When Ru₄Sr₂Si₃Ge [Amm2] is calculated with PBEsol+DMFT, the long-time d-shell moment in the paramagnet (maximum over sites) is 0.025 μB, the instantaneous d-shell moment (maximum over sites) is 1.403 μB and the QP mass enhancement is 1.094.
When GaBNP [Pmc2₁] (uniaxial [100] strain of -3.6%, laterally clamped) is calculated with HSEsol, the computed direct band gap is 1.415 eV.
We ran DFT (PBEsol) on GaAl₃O₄ [P1] and found that its average volume per atom is 14.9 Å³ per atom.
We ran MEAM (force field) on Ti [P6/mmm] (remark: without LO-TO splitting) and found that its maximum zone-center phonon frequency (no LO-TO splitting) is 253 cm^-1.
We ran SOGGA on NaCs₃Te [Pm3̄m] and found that its Poisson's ratio from the Hill-averaged bulk and shear moduli is 0.295.
When MoGeAs [P4/nmm] is calculated with DFT (PBEsol) (remark: without LO-TO splitting), the maximum zone-center phonon frequency (no LO-TO splitting) is 289 cm^-1.
When Mg2ZnS3 [P63/mcm] (on the lattice of Mg2ZnSe3) is calculated with r2SCAN meta-GGA, the computed bandgap is 2.67 eV.
When InAuNi₂ [P4/mmm] is calculated with DFT-LDA, the heat of formation is -0.15 eV/atom.